At the r2SCAN+rVV10 with HSE06 band edges level, the zinc(0001)/1L α-In2Se3 (octahedral indium down) contact (remark: this method failed a lab check: a barrier's change between two contacts, against spectra) shows a barrier height Φ_Bn of -0.531 eV and a barrier height Φ_Bp of 2.069 eV. At the r2SCAN with HSE06 band edges level, Y2Au deposited on SiGe(110) (remark: this method failed its lab check) shows a barrier height Φ_Bn of 0.53 eV and a barrier height Φ_Bp of 0.50 eV. According to r2SCAN with HSE06 band edges, nickel monoboride deposited on germanium(110) (remark: this method failed its lab check) has a barrier height Φ_Bn of 0.50 eV and a barrier height Φ_Bp of 0.16 eV. According to r2SCAN+rVV10 with HSE06 band edges, P-3m1 lanthanum oxyselenide (0001) with a Cmcm niobium monoboride (111) overlayer (remark: this method failed a lab check: a barrier's change between two metals on one substrate) has a barrier height Φ_Bn of 1.05 eV and a barrier height Φ_Bp of 2.21 eV. At the r2SCAN with HSE06 band edges level, VPd3 deposited on H-terminated diamond(110) (remark: this method failed its lab check) shows a barrier height Φ_Bn of 4.84 eV and a barrier height Φ_Bp of 0.45 eV. According to r2SCAN with HSE06 band edges, niobium deposited on β-Ga2O3(100) (remark: this method failed its lab check) has a barrier height Φ_Bn of 0.16 eV and a barrier height Φ_Bp of 4.03 eV. According to r2SCAN with HSE06 band edges, Sc2Pt deposited on c-BN(110) (remark: this method failed its lab check) has a barrier height Φ_Bn of 3.81 eV and a barrier height Φ_Bp of 1.98 eV. According to r2SCAN with hybrid band edges, an amorphous Sc0.6Ti0.4O1.7/1L molybdenum disulfide gate stack (remark: a learned potential made the glass; this method failed its lab check) has an electron barrier height of 1.557 eV and a hole barrier height of 1.588 eV. At the r2SCAN with HSE06 band edges level, palladium deposited on AlGaAs2(110) (remark: this method failed a lab check: a barrier's change between two contacts on one III–V crystal; this method failed a lab check: a barrier's change between two nitrides or other such compounds on Si or Ge) shows a barrier height Φ_Bn of 1.01 eV and a barrier height Φ_Bp of 0.73 eV. According to r2SCAN with HSE06 band edges, Ni2Si on AlP(110) (remark: this method failed a lab check: a barrier's change between two contacts on one III–V crystal; this method failed a lab check: a barrier's change between two nitrides or other such compounds on Si or Ge) has a barrier height Φ_Bn of 0.56 eV and a barrier height Φ_Bp of 1.69 eV. At the r2SCAN with HSE06 band edges level, Au2Ga deposited on AlGaAs2(001) (remark: this method failed its lab check) shows a barrier height Φ_Bn of 1.09 eV and a barrier height Φ_Bp of 0.65 eV. At the r2SCAN with HSE06 band edges level, lanthanum monosilicide deposited on β-Ga2O3(001) (remark: this method failed its lab check) shows a barrier height Φ_Bn of -0.11 eV and a barrier height Φ_Bp of 4.30 eV. According to r2SCAN with HSE06 band edges, TaNi3 deposited on InGaP2(001) (remark: this method failed its lab check) has a barrier height Φ_Bn of 0.83 eV and a barrier height Φ_Bp of 0.90 eV. At the r2SCAN with HSE06 band edges level, TaIr3 deposited on AlGaN2(10-10) (remark: this method failed its lab check) shows a barrier height Φ_Bn of 1.83 eV and a barrier height Φ_Bp of 2.35 eV. At the r2SCAN+rVV10 with HSE06 band edges level, P-3m1 lanthanum oxide (0001) with a Pa-3 palladium diantimonide (100) overlayer (remark: this method failed a lab check: a barrier's change between two metals on one substrate) shows a barrier height Φ_Bn of 2.63 eV and a barrier height Φ_Bp of 2.65 eV. According to r2SCAN with HSE06 band edges, ditungsten boride deposited on germanium(110) (remark: this method failed its lab check) has a barrier height Φ_Bn of 0.48 eV and a barrier height Φ_Bp of 0.17 eV. According to r2SCAN+rVV10 with HSE06 band edges, Pm-3m TiTc(111) on R-3m YOF(0001) (remark: this method failed a lab check: a barrier's change between two metals on one substrate) has a barrier height Φ_Bn of 2.54 eV and a barrier height Φ_Bp of 4.12 eV. According to r2SCAN with hybrid band edges, an amorphous terbium(III) oxide/4H-SiC gate stack (remark: a learned potential made the glass; this method failed a lab check: barrier for electrons; 4f levels left out) has an electron barrier height of -0.404 eV. At the r2SCAN with HSE06 band edges level, PdCu deposited on α-Ga2O3(11-20) (remark: this method failed its lab check) shows a barrier height Φ_Bn of 1.37 eV and a barrier height Φ_Bp of 3.25 eV. According to r2SCAN+rVV10 with HSE06 band edges, I-42d silver aluminum sulfide (101) with a R-3m PdCoO2(01-12) overlayer (remark: this method failed a lab check: a barrier's change between two metals on one substrate) has a barrier height Φ_Bn of 1.74 eV and a barrier height Φ_Bp of 1.45 eV. At the r2SCAN+rVV10 with HSE06 band edges level, Pm-3m lanthanum aluminate (110) with a Fd-3m TiW(110) [bcc (110)] overlayer (remark: this method failed a lab check: a barrier's change between two metals on one substrate) shows a barrier height Φ_Bn of 0.41 eV and a barrier height Φ_Bp of 4.46 eV. According to r2SCAN+rVV10 with HSE06 band edges, Cmcm tin selenide (010) with a P4_12_12 Ti5Si4(001) overlayer (remark: this method failed a lab check: a barrier's change between two metals on one substrate) has a barrier height Φ_Bn of -0.03 eV and a barrier height Φ_Bp of 0.52 eV. At the r2SCAN with HSE06 band edges level, zirconium monosilicide deposited on c-BN(001) (remark: this method failed its lab check) shows a barrier height Φ_Bn of 3.22 eV and a barrier height Φ_Bp of 2.56 eV. According to r2SCAN with hybrid band edges, an amorphous AlInO3/gallium nitride gate stack (remark: a learned potential made the glass; this method failed a lab check: barrier for electrons) has an electron barrier height of -0.414 eV. According to r2SCAN+rVV10 with HSE06 band edges, P-3m1 Ge2As2Te5(0001) with an Im-3m tantalum(111) overlayer (remark: this method failed a lab check: a barrier's change between two metals on one substrate) has a barrier height Φ_Bn of 0.43 eV and a barrier height Φ_Bp of 0.02 eV. According to r2SCAN with HSE06 band edges, tantalum disilicide deposited on diamond(111) (remark: this method failed its lab check) has a barrier height Φ_Bn of 4.07 eV and a barrier height Φ_Bp of 1.23 eV. At the r2SCAN with HSE06 band edges level, nickel monosilicide deposited on AlGaAs2(110) (remark: this method failed a lab check: a barrier's change between two contacts on one III–V crystal; this method failed a lab check: a barrier's change between two nitrides or other such compounds on Si or Ge) shows a barrier height Φ_Bn of 0.87 eV and a barrier height Φ_Bp of 0.87 eV. According to r2SCAN+rVV10 with HSE06 band edges, R-3m sodium bifluoride (01-12) with a Cmcm scandium monosilicide (001) overlayer (remark: this method failed a lab check: a barrier's change between two metals on one substrate) has a barrier height Φ_Bn of 1.18 eV and a barrier height Φ_Bp of 8.23 eV. According to r2SCAN with HSE06 band edges, ScPd2Ga deposited on In2AsP(110) (remark: this method failed its lab check) has a barrier height Φ_Bn of -0.13 eV and a barrier height Φ_Bp of 0.88 eV. At the r2SCAN with HSE06 band edges level, TaIr deposited on H-terminated diamond(111) (remark: this method failed its lab check) shows a barrier height Φ_Bn of 4.39 eV and a barrier height Φ_Bp of 0.90 eV. At the hybrid DFT (HSE06) level, TiN(111)/GaN(10-10) contact with Te_N at the interface (3.03×10¹⁴ per cm²) (remark: a lone dopant may differ; an idealized interface; the same calculation in r2SCAN failed its lab check on Si and Ge) shows an electron barrier height of 0.56 eV and a p-type SBH of 2.64 eV. At the r2SCAN+rVV10 with HSE06 band edges level, Pm-3m ThTe(100) on Cm InGa3N4(010) [wurtzite (11-20)] (remark: this method failed a lab check: a barrier's change between two metals on one substrate) shows a barrier height Φ_Bn of 0.50 eV and a barrier height Φ_Bp of 1.68 eV.